{"compound": "MgMoO₄Sc", "space_group": "No. 74", "method": "rev-vdW-DF2", "remark": "doubtful: it includes the strain energy of another functional's geometry", "formation energy [eV per atom]": -2.74}
{"compound": "F₈Ge₂Sn", "space_group": "No. 12", "system": "two-dimensional structure, 2L", "method": "DFT-HSE06", "valence band maximum below the vacuum level [eV]": 7.83}
{"compound": "O₁₂Ru₂Y₅", "space_group": "No. 12", "system": "Rh_{Ru}, 1 in every 4 substituted", "method": "DFT-PBEsol", "ΔE_sub [eV]": 0.85}
{"compound": "Ag₃Cu₃NiZn", "space_group": "No. 38", "method": "DFT-PBEsol", "formation energy [eV per atom]": 0.07}
{"compound": "AgCuScY", "space_group": "No. 99", "system": "(110) face, film thickness 11.9 Å", "method": "mTASK", "N(E) within ~0.2 eV of E_F [states/eV per atom]": 0.636}
{"compound": "As₃Ge₃Sc₁₀", "space_group": "No. 189", "system": "neutral Va_{Sc} (next to 3 As, 2 Ge and 10 Sc), periodic cell with 32 atoms", "method": "DFT-PBEsol", "N(E) within ~0.4 eV of E_F [states/eV per atom]": 0.769}
{"compound": "W2MoVTe8", "space_group": "P3m1", "system": "neutral V-on-W antisite (site 1 of 2), 36-atom cell, from the pure elements", "method": "PET-OMat-S (machine-learned potential)", "remark": "doubtful: it includes the strain energy of another functional's geometry", "defect formation energy [eV]": -0.74}
{"compound": "Ba₂LaNbO₆", "space_group": "No. 87", "system": "neutral Va_{O} (6-fold site), periodic cell with 40 atoms", "method": "DFT-PBEsol", "remark": "doubtful: the moment doesn't fit the electron count, so bands are partly filled on this k-mesh", "total spin magnetic moment of the cell [μB]": 1.333, "maximum site-projected spin moment [μB]": 0.061}